First-principles data

Ti2PtPdGa2 in P-6m2 (at 12 GPa) was studied in DFT-PBEsol, where its volume strain εV equals -6.199 %.
Within DFT (LDA), CaNiSi in P4/nmm is found to have an E_form of -0.65 eV/atom.